Simulation summary

We ran r²SCAN on the (010) surface of Na2AuCoO4 (Amm2) (5.4 Å film) (remark: not the ground state) and found that its conduction band minimum below the vacuum level is 4.12 eV. We ran PBEsol on a neutral gallium-on-phosphorus antisite defect (next to 4 Ga) in Ga<sub>2</sub>InP<sub>3</sub> (Pmn2<sub>1</sub>) (24-atom cell) (remark: doubtful: the moment doesn't fit the electron count, so bands are partly filled on this k-mesh) and found that its calculated maximum gap around the Fermi energy is 0.250 eV and its calculated electronic gap between occupied and empty levels is 0.000 eV. We ran optB88-vdW on indium-site silver in delafossite InCuO<sub>2</sub> (1 in 7) and found that its total spin moment per cell is 1.999 μ_B and its highest spin magnetic moment among all atomic sites is 0.437 μ_B. When a neutral selenium-on-sulfur antisite defect (site 1 of 2) in Zn<sub>7</sub>S<sub>4</sub>Se<sub>3</sub> (R3) (28-atom cell) is calculated with HSE06, the calculated maximum gap around the Fermi energy is 2.780 eV and the calculated electronic gap between occupied and empty levels is 2.780 eV. We ran r²SCAN+rVV10 on germanium-site iron in Mn<sub>2</sub>Ge (P6<sub>3</sub>/mmc) (1 in 12) and found that its mean density of states in a window of roughly ±0.4 eV centred on E<sub>F</sub> is 0.572 states/eV per atom, its spin polarization near the Fermi level is -21.82 %, its total spin moment per cell is 80.91 μ_B and its highest spin magnetic moment among all atomic sites is 3.551 μ_B. We ran PBEsol on the (101) NbGdO<sub>4</sub> surface (I4<sub>1</sub>/a) (9.4 Å film) and found that its net spin moment is 1.17 μ_B/atom. When the (11-20) PtRuBaO<sub>6</sub> surface (P312) (7.9 Å film) is calculated with r²SCAN, the mean NN distance is 1.927 angstrom, the z<sub>max</sub> − z<sub>min</sub> of the slab's atomic positions is 7.671 angstrom and the min. internuclear distance is 1.696 angstrom. We ran r²SCAN+D3(BJ) on a neutral iridium-site vacancy in Ga<sub>9</sub>Ir<sub>2</sub>Y<sub>3</sub> (C2/m) (28-atom cell, from the pure elements) (remark: doubtful: it includes the strain energy of another functional's geometry) and found that its formation energy E<sub>f</sub> is 1.34 eV. When a neutral aluminum-site vacancy (4-fold site) in Al<sub>3</sub>Ni<sub>2</sub>Sc (P6<sub>3</sub>/mmc) (48-atom cell, from the pure elements) is calculated with LDA (remark: doubtful: it includes the strain energy of another functional's geometry), the formation energy E<sub>f</sub> is 2.19 eV. We ran r²SCAN+SOC on platinum-site zinc in PtRh<sub>2</sub>Ru (I4/mmm) (12.5% Zn) and found that its mean density of states in a window of roughly ±0.4 eV centred on E<sub>F</sub> is 1.068 states/eV per atom. When copper-site platinum in delafossite CuLaO<sub>2</sub> (R-3m) (1 in 8) is calculated with HSE12, the total spin moment per cell is 1 μ_B and the highest spin magnetic moment among all atomic sites is 0.704 μ_B. We ran r²SCAN on manganese-site copper in kieserite-type H<sub>2</sub>MnSeO<sub>5</sub> (1 in 4) (remark: not the ground state) and found that its total spin moment per cell is 16 μ_B and its highest spin magnetic moment among all atomic sites is 4.364 μ_B.